near-interface V_N, Si₃N₄ on the polar faces of Al₀.₂₅Ga₀.₇₅N, depth 4.0 Å in a-Si₃N₄ from interface 2 with the N face (000-1) of Al₀.₂₅Ga₀.₇₅N, site with 3 Si neighbours by TASK (remark: one site in one model; shallow levels aren't counted; the defect moves or rebonds away from this site) → lowest-energy charge state with the Fermi level at the Al₀.₂₅Ga₀.₇₅N valence band edge 3 e, stable charge q at the Al₀.₂₅Ga₀.₇₅N conduction-band edge Fermi level position -1 e
O vacancy close to the Al₀.₂₅Ga₀.₇₅N(0001)/Al₂O₃ interface, depth 3.0 Å in a-Al₂O₃ from interface 1 with the Ga face (0001) of Al₀.₂₅Ga₀.₇₅N, site with 4 Al neighbours by HSE06 (remark: one site in one model; shallow levels aren't counted; a lower structure may be missing) → lowest-energy charge state with the Fermi level at the Al₀.₂₅Ga₀.₇₅N valence band edge 2 e, stable charge q at the Al₀.₂₅Ga₀.₇₅N conduction-band edge Fermi level position 0.00 e